formula & symmetry & system & method & remark & γ$_{surf}$ [J/m^2] \\
\hline
NbIr$_{3}$(10$\bar{1}$0) surface & P6$_{3}$/mmc, no. 194 & 9.6 Å film & rVV10+SOC & - & 3.07 \\
W$_{4}$Ir$_{5}$Zn(101) surface & P4/mmm, no. 123 & 11.0 Å film & MACE-MPA-0 (machine-learned potential) & - & 2.84 \\
YbNi2P2 & I4/mmm & (100) surface, 5.8 Å film & r²SCAN+rVV10 & - & 1.83 \\
AuNiBi$_{2}$(10$\bar{1}$0) surface & P$\bar{3}$m1, no. 164 & 7.5 Å film & GGA-PBEsol & - & 0.62 \\
Fr$_{2}$NaAsBr$_{6}$(110) surface & Fm$\bar{3}$m, no. 225 & 7.8 Å film & r²SCAN & - & 0.14 \\
SrMg$_{2}$Ag(001) surface & Cmcm, no. 63 & 16.9 Å film & WC & doubtful: it includes the strain energy of another functional's geometry & 0.78 \\
α-PbO2-type SnO2 & Pbcn & (110) surface, 11.0 Å film & HSE & - & 1.38 \\
Cs$_{3}$AuGe$_{4}$(100) surface & Pmmn, no. 59 & 10.7 Å film & HSE & - & 0.27 \\
Ir$_{2}$PdSn$_{4}$(10$\bar{1}$1) surface & R$\bar{3}$m, no. 166 & 7.2 Å film & HSE & doubtful: it includes the strain energy of another functional's geometry & 0.94 \\
Ti$_{2}$Ir(100) surface & I4/mmm, no. 139 & 4.6 Å film & mBEEF & doubtful: it includes the strain energy of another functional's geometry & 2.92 \\
U$_{2}$Pd$_{2}$In(100) surface & P4/mbm, no. 127 & 11.2 Å film & PET-OMat-S (machine-learned potential) & - & 1.28 \\
Al5P2AsSb2 & R3m & (11-20) surface, 4.1 Å film & HSE & - & 0.54 \\